Calculated properties

Within SOGGA, the RuNbO4 (110) surface (space group I41md, tetragonal) (9.6 Å slab) (remark: doubtful) is found to have a workfunction of 5.97 eV.

Within PET-OMat-S (machine-learned potential), Cu3AgZn2Sn2S8 (space group P1, triclinic) is found to have an atomic volume of 21.2 Å3/atom.

Within PBEsol, a neutral Al vacancy in LaCuAlSi2 (space group I-4m2) (25-atom cell) is found to have a D(E) averaged from about 0.4 eV below to about 0.4 eV above E_F of 0.429 states/eV per atom.

Within PBEsol, Sc2IrCrO8 (space group Cmmm) is found to have a D(E) averaged from about 0.4 eV below to about 0.4 eV above E_F of 0.453 states/eV per atom, a spin polarization near E_F of 21.42 %, a G_VRH of 84.84 GPa, a Young's modulus (Voigt–Reuss–Hill average) of 223.6 GPa, a largest on-site spin moment of 1.224 μ_B and a ν (Hill average) of 0.318.

SrFeRhAs2 (space group I-4m2) was studied in r2SCAN, where its D(E) averaged from about 0.4 eV below to about 0.4 eV above E_F equals 0.463 states/eV per atom.

CaCu4SbAs (space group Cmmm, orthorhombic) was studied in PET-OMat-S (machine-learned potential), where its ΔH_f equals -0.28 eV/atom.

Within AM05, Zn substituting for Co in SrCo2Al9 (space group P6/mmm) (1 in 4) is found to have a D(E) averaged from about 0.4 eV below to about 0.4 eV above E_F of 0.302 states/eV per atom.

Platinum-site iridium (Ir_Pt) in Pt2PdSi4 (space group R-3m, rhombohedral) (1 of 8 replaced) was studied in r²SCAN+SOC, where its D(E) averaged from about 0.4 eV below to about 0.4 eV above E_F equals 0.304 states/eV per atom.

Germanium-site antimony (Sb_Ge) in La3GeS2 (space group P-3m1, trigonal) (1 of 4 replaced) was studied in r2SCAN, where its lattice parameter a equals 4.310 Å, its unit cell dimension c equals 10.41 Å, its mean distance between the dopant and its 6 nearest neighbours equals 3.131 Å and its ΔV/V (per-atom volumes) equals 1.007 %.

A neutral C interstitial in Zr3B4 (space group Immm) (35-atom cell, B-rich) was studied in HSE06 (remark: doubtful: it includes the strain energy of another functional's geometry), where its E_f equals -0.35 eV.

Within HISS+SOC, a sheet of HfSn2S2Se4 (space group C2/m, monoclinic) (2-layer) is found to have a conduction band minimum below the vacuum level of 5.41 eV.

Indium-site hafnium (Hf_In) in TlSe-type In0.5Ga0.5Te (1 of 8 replaced) was studied in PBEsol, where its theoretical HOMO-LUMO energy gap ΔE_HL equals 0.000 eV.

CdSnGe2O6 (space group C2/c, monoclinic) was studied in MACE-MPA-0 (machine-learned potential), where its incompressibility equals 57 GPa.

Within HSE06, the Ti3MoSi4 (110) surface (space group Cmc21, orthorhombic) (11.7 Å slab) is found to have a D(E) averaged from about 0.2 eV below to about 0.2 eV above E_F of 0.468 states/eV per atom.

RbVN2 (space group Fd-3m, cubic) was studied in PET-MAD-S 1.6 (machine-learned potential), where its G_VRH equals 40.88 GPa, its Young's modulus (Voigt–Reuss–Hill average) equals 109.5 GPa, its C11 equals 143.8 GPa, its C12 equals 99.19 GPa, its C44 equals 61.30 GPa and its ν (Hill average) equals 0.340.

the Sc5Co (100) surface (space group C2/m, monoclinic) (5.1 Å slab) was studied in PET-OMat-S (machine-learned potential), where its specific surface energy equals 0.87 J/m².